Calculated properties

At the rev-vdW-DF2 level, the reaction Pt(CH3)3(Cp)* → Pt(CH3)2(Cp)* + CH3* on Pt(111) shows a Pt-C distance in the transition state (breaking bond) of 3.42 Å, a magnitude of the transition state's imaginary frequency (rigid slab) of 45 cm-1, a net Bader charge on the adsorbate in the transition state of 0.27 e and a zero-point correction to the forward barrier of -0.15 eV.